{"compound": "H3O⁺ acid hydrolysis of the Si-H bond in Si(SiH3)F2-H in aqueous solution (Si cluster model)", "system": "3 additional explicit H₂O, etchant at 1 mol L⁻¹, associative reaction path", "method": "LC-ωPBE-D3(BJ)/SMD//B3LYP-D4", "remark": "this method missed its lab check; in ωB97M-V/SMD it lies below a neighboring minimum, so is no barrier from that side; probably too high, as the hydronium must stay beside the bond", "relative Gibbs energy of TS2 (hydrogen transfer, 25 °C, separated reactants as zero) [kJ/mol]": 62.8}
{"compound": "indium gallium oxide (amorphous, 1 In per 5 Ga)", "system": "O atom (bonded to 3 Ga; 3.23 Å from the defect) at an O vacancy (charge 0; the missing O was bonded to 3 Ga; nearest metals Ga at 1.4 Å, Ga at 1.6 Å, Ga at 2.8 Å, Ga at 3.2 Å and Ga at 3.4 Å)", "method": "DFT-r2SCAN", "remark": "not checked against measurements; a learned potential made the glass; with the core hole its sign may differ", "initial-state ΔBE(O 1s) vs. the O mean in the defect-free film [eV]": -0.11, "O 1s binding energy shift in the initial-state approximation, relative to the same atom without the defect [eV]": 0.05}
{"compound": "uncovered (0001) face of ruthenium", "system": "surface Ru atom (bonded to 9 Ru, and to Cl of the adsorbate; level with the adsorbate-free surface's top heavy atom; one of 2 alike) beside intact adsorbed SiMeCl3, adsorbate coverage of 0.99 per nm²", "method": "RPBE ΔSCF on r2SCAN+rVV10 geometries", "remark": "its lab check passed, but had no case like this; at best metastable, as a reacted form is lower", "Ru 3d5/2 BE (vs. EF, one-point calibration to experiment) [eV]": 279.69, "Ru 3d5/2 chemical shift referenced to the substrate's own Ru 3d5/2 line [eV]": -0.30}
{"compound": "4H-SiC", "space_group": "P6_3mc", "system": "W-for-C substitution, 4H polytype, C(h) site, +3 charge state, 1 unpaired electron, off-site W akin to an interstitial adjacent to a vacancy, 1×10^20 cm⁻³ defects, no phonon–carrier scattering, directional average", "method": "r2SCAN + T-matrix and Boltzmann transport", "remark": "this method missed its lab check on dopants that give free carriers; the defect's scattering is probably a little low; leaves out scattering by the defect's spin or reorientation", "lattice thermal conductivity suppression (1 − κL/κL,0) at 300 K [%]": 80, "added lattice thermal resistivity Δ(1/κL) at 300 K [m K/kW]": 9.3}